Calculated properties

| formula | system | theory | remark | result |
|---|---|---|---|---|
| the reaction CoCp2* → Co(cyclo[CCHCHCHCH])(Cp)* + H* on Co(0001) | - | harmonic transition-state theory on RPBE//rev-vdW-DF2 | it probably has a faster way to split | log10(k_1/s⁻¹), forward step, T = 200 °C 6.6; log10(k_1/s⁻¹), forward step, T = 300 °C 7.6; log10(k_1/s⁻¹), forward step, T = 400 °C 8.3; log10 of the reverse rate constant in s⁻¹ at 300 °C, per site at unit coverages 2.7; log10 of the reactive sticking coefficient at 300 °C -9.6 |
| gas-phase reaction Sb(SiMe3)3 + H2O → Sb(SiMe3)2(OH) + SiHMe3 | - | CCSD(T)//PBE0-D3(BJ) | not checked against measurements | ΔH(298 K) of reaction 66.5 kJ/mol |
| gas-phase reaction SiH3OCH3 → SiHOCH3 + H2 | - | optB88-vdW//PBE0-D3(BJ) | the same calculation in ωB97M-V missed its lab check on main-group barriers | ΔH‡(298 K), single step 239.0 kJ/mol |
| clean TiN(100) | reaction [C4H10O3Si]H* + MoCl5 → [C4H10O3Si]MoCl4* + HCl at a full inhibitor layer of butyltrihydroxysilane (bound by Si(nBu)(OH)3 → SiC4H11O3* + ½ H2; 5.6 per nm²), less one molecule per cell,, 1.78 nm² supercell, gas pressure 10 Pa | transition-state theory on optB88-vdW//r²SCAN+rVV10 | not checked against measurements; with estimated vibrations | log10 of the reverse rate constant in s⁻¹ at 400 °C 9.3; log10 of the fraction of impinging molecules that react at 400 °C -9.4 |
| gas-phase reaction Pt(mmp)2 → Pt(mmp) + mmp | mmp: 1-methoxy-2-methyl-2-propoxo | ωB97M-V//PBE0-D3(BJ) | not checked against measurements | bond dissociation enthalpy at 298 K 409.6 kJ/mol; Δ_rG (298 K, 1 bar) 336 kJ/mol; Δ_rG (500 K, 1 bar) 284 kJ/mol; Δ_rG (700 K, 1 bar) 234 kJ/mol |
| w-GaN:Yb with Yb at 8.33% of cation sites | zero stress, one Ga44Yb4N48 special quasirandom structure (SQS), single-domain | HSE06 | not checked against measurements | elastic constant C11 331 GPa; elastic constant C12 133 GPa; elastic constant C13 107 GPa; elastic constant C33 337 GPa; elastic constant C44 91 GPa |
| unsupported 8-cation-layer Hf0.5Zr0.5O2 (010) slab cleaved from the centrosymmetric orthorhombic Pbcn phase | indices defined for lattice constants 4.9, 5.7, 5.2 Å, hafnium and zirconium occupying alternate planes, nothing adsorbed | HSE06 on r²SCAN+rVV10 geometries | not checked against measurements | surface energy per unit area (mean of both faces) 1.32 J m-2; E − E(bulk monoclinic P21/c) 350.4 meV per cation; relative energy of the parent bulk polymorph, referenced to bulk monoclinic P21/c 84.1 meV per cation; magnitude of the vacuum-level step across the film 0.47 eV |
| titanium-doped Hf0.5Zr0.5O2, antipolar orthorhombic phase (Pbca), dopant concentration 6.25% of cation sites | epitaxially strained to the (001) plane of the polar phase at +1% biaxial strain, in its own lowest-energy orientation, single Hf15Zr15Ti2O64 SQS | r2SCAN | not checked against measurements | shortest pseudocubic lattice parameter 4.965 Å; intermediate edge length of the pseudocubic cell 5.081 Å; longest cell edge in the pseudocubic setting 5.318 Å |
| clean amorphous InGaZnO4 with adsorbed SiH3(NiPr2) | undissociated, 0.86 molecules/nm² | r²SCAN+rVV10 | partly dissociated, with a bond stretched by over 18%; one small patch, and a learned potential made the glass; at best metastable, as a reacted form is lower in r2SCAN+rVV10; a bond of the surface opens | Bader charge on the adsorbate (net, positive for electron loss) 0.46 e; shift in the local vacuum level above the surface upon adsorption -1.42 eV |
| m-ZrO2(-111) surface hydroxylated with 4.5 bridge-bonded OH per nm² | reaction O-Zr(C5H5)(NMe2)2* + O3 → O-Zr(NMe2)2(C5H5O3)* (oxidant's insertion; following O-H* + ZrCp(NMe2)3 → O-Zr(C5H5)(NMe2)2* + HNMe2; the grafted Zr is bonded to two O of the surface), 1.33 nm² slab cell | HSE06-D3(BJ)//r²SCAN+rVV10 | not checked against measurements | reaction energy relative to the separated reactants -1.19 eV |
| elementary step Al(CH3)Br2* + * → Al(CH3)Br* + Br* on Mo(321) | - | harmonic transition-state theory on RPBE//rev-vdW-DF2 | no saddle, as the path falls straight to the products; a reactant or product has no intact minimum; further bonds break past the saddle | log10 of the reverse rate constant in s⁻¹ at 300 °C, per site at unit coverages 7.6 |
| aqueous cleavage of the In-N bond of [In(OH)3-NH2]⁻ (a cluster model of InN in an alkali) by water | hydrolytic cleavage in neat water with 3 additional explicit waters | LC-ωPBE-D3(BJ)/SMD//B3LYP-D4 | this method missed its lab check; includes the metal's uptake of water; the metal may hold too few waters | ΔG of the reactant complex vs. separated reactants (25 °C) -59.0 kJ/mol; Gibbs energy of activation Δ‡G from separated reactants (indium–nitrogen bond cleavage, T = 25 °C) -30.4 kJ/mol; Gibbs free energy change from the separated reactants to the product complex at 25 °C -35.7 kJ/mol |